| crystal | space group | method | calculated energy band gap [eV] |
|---|---|---|---|
| Sr3Al2Sb4 | C2/m | HSE06 hybrid DFT | 0.06 |